DFT results

freestanding (101)-oriented Hf0.5Zr0.5O2 thin film 8 cation layers thick, cut from the ferroelectric orthorhombic Pca2_1 phase, adsorbed OH⁻/H⁺ pairs at 2 per 37 Å² (anion on the positive face, cation on the negative), alternately stacked Hf and Zr planes, polar direction parallel to c by r2SCAN on r2SCAN+rVV10 geometries (remark: not checked against measurements; includes the effect of the field from its faces' net charge; the bare film is only metastable; it may have no barrier to the lower form; only metastable) -> ΔE_rxn per pair of charges added to the faces (clean-slab reference, H2O consumed, exothermic if negative) -1.827 eV
freestanding (010)-oriented ZrO2 thin film 4 cation layers thick, cut from the ferroelectric orthorhombic Pca2_1 phase, polar axis [001], H2O-covered surfaces (2 H2O/27 Å² each) by LDA on r2SCAN+rVV10 geometries (remark: the same calculation in r2SCAN+rVV10 missed its lab check; the bare film is only metastable; it may have no barrier to the lower form; only metastable) -> energy of adsorption on the initially bare film, per H2O (negative when energetically favoured) -1.980 eV
freestanding (011)-oriented HfO2 thin film 8 cation layers thick, cut from the ferroelectric orthorhombic Pca2_1 phase, c-axis polarization, substitution of 2 F for one O on both sides of the slab (1 per side, cell area 37 Å²) by LDA on r2SCAN+rVV10 geometries (remark: not checked against measurements; includes the effect of the field from its faces' net charge; the bare film is only metastable; it may have no barrier to the lower form; only metastable) -> reaction energy ΔEr of the pristine film with HF, releasing H2O, per O replaced by 2 F (negative if favourable) -3.003 eV